Computed values

At the vdW-DF-cx level, LuIrOSe2 (space group P-3m1) shows a V/N of 18 Å^3/atom. At the r2SCAN+U level, Cs2NaCeF6 (space group #164) (remark: the magnetic order is undecided) shows a maximum local moment m_max of 0.93 μB, a saturation magnetization of 0.06 T and an energy gain of the FM state over the most stable alternative spin configuration of 0.0 meV per magnetic atom. At the r2SCAN meta-GGA level, KAg (space group #221) shows a formation energy of 0.1 eV atom⁻¹. According to r2SCAN meta-GGA, Au4In3Sn (space group #25) has a ρ of 12.19 g/cc, a decomposition energy (negative if stable) of 21 meV/atom, a crystal binding energy relative to isolated atoms of 3.24 eV atom⁻¹ and a DOS at EF of 0.30 per eV per atom. According to DD-r2SCANH, MgSO4 (space group Cmcm) has an Eg^dir − Eg (DD-r2SCANH) of 0.09 eV. At the r2SCAN meta-GGA level, CdTi2O5 (space group #63) shows a V/N of 12 Å^3/atom. According to r2SCAN meta-GGA, NaThCoH6 (space group #216) has a calculated minimum direct energy gap of 0.66 eV. According to BEEF-vdW, anti-Ruddlesden-Popper Ca4Sb2O has a total magnetic moment per atom of 0.0 μB per atom. According to r2SCAN+U, FePdF5 (space group C2221) has a calculated electronic band gap of 2.2 eV. According to DFT (PBE), Th3Rh3Bi4 (space group #220) has a formation energy of -0.7 eV atom⁻¹. According to r2SCAN+D4, Te2O3F2 (space group #2) has a ρ of 5.61 g/cc and a decomposition energy (negative if stable) of -18 meV/atom. According to r2SCAN+rVV10, NaAg2SeI (space group Fmm2) has a formation energy of -0.6 eV atom⁻¹.